PtAgCuAl in Pmmm, -0.8% uniaxial deformation along [010]; LAK; density of states within about 0.2 eV of the Fermi level 0.336 states/eV per atom; mean Fermi velocity 7.909 10⁵ m/s
WGeSi in I4mm; PET-OMat-S (machine-learned potential); elastic constant C44 142.2 GPa